First-principles data

- Ba₃ZrFe₂O₉ (P3̄m1, No. 164): hybrid DFT (HSE06) theoretical gap between the highest occupied and lowest unoccupied levels 0.000 eV, highest spin magnetic moment among all atomic sites 3.711 μ_B
- SnGe13 (Cm), neutral Ge vacancy (site 3 of 13), 42-atom cell: hybrid DFT (HSE06) theoretical gap between the highest occupied and lowest unoccupied levels 0.000 eV
- TiIrP (P31m, No. 157), C_P center (9-fold site), site fraction 1/9: DFT-PBEsol theoretical gap between the highest occupied and lowest unoccupied levels 0.000 eV
- potassium tetrafluoridobromate(III) (I4/mcm, No. 140), v_F⁰ center, 24-atom supercell: SCAN0 theoretical gap between the highest occupied and lowest unoccupied levels 3.976 eV, total magnetization of the cell 1 μ_B, highest spin magnetic moment among all atomic sites 0.449 μ_B
- B2 TiZn (Pm-3m), neutral Ti-on-Zn antisite, 32-atom cell: DFT (r2SCAN) (remark: doubtful: the moment doesn't fit the electron count, so bands are partly filled on this k-mesh) theoretical gap between the highest occupied and lowest unoccupied levels 0.000 eV
- half-Heusler GdNiBi, Niᵢ⁰ center, 24-atom supercell: hybrid DFT (HSE06) theoretical gap between the highest occupied and lowest unoccupied levels 0.000 eV
- Ag₃AuSe₂ (R32, No. 155), Pb_Ag center, site fraction 1/12: PBEsol+D3 theoretical gap between the highest occupied and lowest unoccupied levels 0.000 eV
- In2NP (P3m1), Si substituting for In (site 2 of 6), 1 in 18: hybrid DFT (HSE06) theoretical gap between the highest occupied and lowest unoccupied levels 0.000 eV